First-principles data

1. bare Pt(111), reaction Ru(tmm)(CO)3 → C7H5O3Ru* + H* (by C-H scission; Ru(tmm)(CO)3 = tricarbonyl(trimethylenemethane)ruthenium) at a full inhibitor layer of ethanol (bound by EtOH → C2H5O* + ½ H2; 4.2 per nm²), less one molecule per cell,, 1.67 nm² cell: r2SCAN+rVV10 r‡(C–H) for the reacting atoms 1.53 Å, r‡(H–Pt) for the reacting atoms 1.64 Å, r‡(C–Pt) for the reacting atoms 2.21 Å
2. isolated neutral N–Cr atom pair, lowest state identified, atoms colliding head-on, vs. initial relative kinetic energy: scalar-relativistic MP2 (remark: not checked against measurements) minimum approach distance at an energy of 1 eV 1.193 Å, minimum approach distance at an energy of 3 eV 1.150 Å, minimum approach distance at an energy of 10 eV 1.048 Å, minimum approach distance at an energy of 30 eV 0.899 Å, minimum approach distance at an energy of 100 eV 0.712 Å, minimum approach distance at an energy of 300 eV 0.540 Å